Simulation summary

La2ScInO6 (010) surface (P2_1/c, No. 14), t_film = 11.3 Å; DFT (PBEsol); surface energy γ 1.2 J/m^2
Ni8SnAs2 (100) surface (P-1, No. 2), t_film = 12.3 Å; PET-OMat-S (machine-learned potential); surface energy γ 1.3 J/m^2
SrNi4P2 (001) surface (P4_2/mnm, No. 136), t_film = 8.7 Å; PET-OMat-S (machine-learned potential); surface energy γ 1.3 J/m^2
CoPd2 (C2/m), (100) surface, 9.7 Å film; MACE-MPA-0 (machine-learned potential); surface energy γ 1.7 J/m^2
Ba2LaRh (100) surface (P4/nmm, No. 129), t_film = 12.3 Å; DFT-LDA (remark: doubtful: it includes the strain energy of another functional's geometry); surface energy γ 0.6 J/m^2
Li2BaGeO4 (100) surface (I-42m, No. 121), t_film = 10.8 Å; DFT (PBEsol); surface energy γ 0.8 J/m^2
VRhSb (110) surface (F-43m, No. 216), t_film = 4.2 Å; DFT (PBEsol); surface energy γ 1.4 J/m^2
TaMo (100) surface (P4/nmm, No. 129), t_film = 6.4 Å; HSE12s (remark: doubtful: it includes the strain energy of another functional's geometry); surface energy γ 3.6 J/m^2
Sc5SnTe5 (C2/m), (100) surface, 18.4 Å film; HSE06 hybrid DFT (remark: doubtful: it includes the strain energy of another functional's geometry); surface energy γ 1.0 J/m^2
Pb2Ti3O8 (C2/m), (110) surface, 5.3 Å film; r²SCAN+rVV10; surface energy γ 0.8 J/m^2
SrAu3 (R-3m), (10-10) surface, 12.1 Å film; HSE06 hybrid DFT (remark: doubtful: it includes the strain energy of another functional's geometry); surface energy γ 0.7 J/m^2
thortveitite-type Sc2Ge2O7 (110) surface (C2/m, No. 12), t_film = 10.3 Å; r2SCAN meta-GGA; surface energy γ 1.0 J/m^2
NbNiSi2 (100) surface (P4/nmm, No. 129), t_film = 5.3 Å; TM (remark: doubtful: it includes the strain energy of another functional's geometry); surface energy γ 2.8 J/m^2
ScGe (001) surface (I4_1/amd, No. 141), t_film = 10.0 Å; HSE06 hybrid DFT (remark: doubtful: it includes the strain energy of another functional's geometry); surface energy γ 1.1 J/m^2
Co2Cu2Al (001) surface (I4/mmm, No. 139), t_film = 7.1 Å; r2SCAN meta-GGA (remark: doubtful); surface energy γ 1.8 J/m^2
Ga4N2PAs (010) surface (Cm, No. 8), t_film = 7.1 Å; MACE-MPA-0 (machine-learned potential); surface energy γ 0.3 J/m^2